First-principles data

compound  space group  theory  result
In3Ca3S3I2Cl  Cm  r2SCAN+rVV10  mean interatomic distance between chlorine and its 3 nearest neighbouring atoms 2.739 Å; mean interatomic distance between iodine and its 3 nearest neighbouring atoms 3.121 Å
HfAg2Br2Cl4  C2/m  HSE06+D3  mean interatomic distance between chlorine and its 3 nearest neighbouring atoms 2.700 Å; mean interatomic distance between bromine and its 3 nearest neighbouring atoms 2.759 Å
Cu2BeBrCl3  Cm  r²SCAN  mean interatomic distance between chlorine and its 3 nearest neighbouring atoms 2.225 Å; mean interatomic distance between bromine and its 3 nearest neighbouring atoms 2.359 Å